DFT results

crystal; symmetry; method; remark; result
CsRbMgI4; P2_1/m; r²SCAN+rVV10; -; "electric field gradient V_zz at Cs -2.44 ×10²¹ V/m²; asymmetry parameter of the electric field gradient at Cs 0.72; absolute value of eQV_zz/h at the cesium nucleus 0.203 MHz; highest Cs NQR frequency 0.041 MHz; electric field gradient V_zz at Rb -2.26 ×10²¹ V/m²; asymmetry parameter of the electric field gradient at Rb 0.46"
BaAs; Immm; r²SCAN+rVV10; -; "absolute value of eQV_zz/h at the arsenic nucleus 218 MHz; highest As NQR frequency 109 MHz"
MnPdAu; Cm; r²SCAN; -; "Mn 3d projected DOS at the Fermi level (states/eV per Mn atom) 0.25; Pd 4d projected DOS at the Fermi level (states/eV per Pd atom) 0.13; Au 5d projected DOS at the Fermi level (states/eV per Au atom) 0.053"
AuSn3Se2; I4/mmm; r²SCAN+rVV10; -; "color coordinate L* 83; CIELAB red-green coordinate a* 2; colour coordinate b* 5; CIELAB chroma C* 5"
Sc8Ag2Zn; C2/m; r²SCAN; metallic, and in good metals electrons carry most of the heat; "Pugh ratio (K/G) 1.85; longitudinal sound velocity 5.25 km/s; transverse sound velocity 2.94 km/s; Debye velocity 3.27 km/s; Debye temperature (Θ_D) 348 K; lower limit of lattice thermal conductivity 0.79 W/mK"
Cu2MgMn4(PO4)6; P1; r²SCAN+U; -; E_f -2.2 eV atom⁻¹
Zr3V4Fe2; P-1; r²SCAN; -; electronic density of states at the Fermi level N(E_F) 0.79 per eV per atom
LaMg4Cu; Pmma; r²SCAN; -; bulk resistivity times mean free path along the axis where the product is largest 33.6 ×10⁻¹⁶ Ω m²
Tl2OsCl4F2; C2/m; r²SCAN+rVV10; -; "average partial charge on thallium by Bader partitioning 0.81 e; average partial charge on osmium by Bader partitioning 1.83 e; average partial charge on chlorine by Bader partitioning -0.53 e; average partial charge on fluorine by Bader partitioning -0.66 e"
PbFe2V2O8F2; C2/m; r²SCAN+U; -; "antiferromagnetic-to-paramagnetic transition temperature 12 K; mean-field critical temperature 37 K; paramagnetic Curie temperature θ_p -51 K; magnon bandwidth W 3.9 meV; highest magnon speed 1.6 km/s"
C3H14Cl5N; Cc; r²SCAN+rVV10; -; "Pugh ratio (K/G) 2.09; longitudinal sound velocity 3.22 km/s; transverse sound velocity 1.74 km/s; Debye velocity 1.94 km/s; Debye temperature (Θ_D) 253 K; lower limit of lattice thermal conductivity 0.71 W/mK"
K3PuBr6; R-3; r²SCAN+U; -; "minimum Pu–Br interatomic distance 2.89 Å; minimum K–Br interatomic distance 3.27 Å"